First-principles data

compound & case & theory & remark & result \\
\hline
polar orthorhombic (Pca21) HfO$_{2}$ with Mg on 3.12% of the cation sites and compensating vacancies on 1.56% of the O sites & (111) film at +2% biaxial strain, one quasi-random Hf31MgO63 cell, uniform polarization reversal with oxygen crossing the cation planes, through Pbcm & r2SCAN+rVV10 & not checked against measurements & switching barrier 169.7 meV per formula unit; energy of the reversed state relative to the start, with the dopants left in place -1.7 meV per formula unit; spontaneous polarization (half the charge switched along c) 70.3 μC/cm²; spontaneous polarization (normal to the film) 40.0 μC/cm² \\
polar orthorhombic (Pca21) ZrO2 & (001) film at +2% biaxial strain, uniform polarization reversal with the polar and spacer layers swapping roles & RPA@r2SCAN on r2SCAN+rVV10 geometries & not checked against measurements & switching barrier 47.6 meV per formula unit \\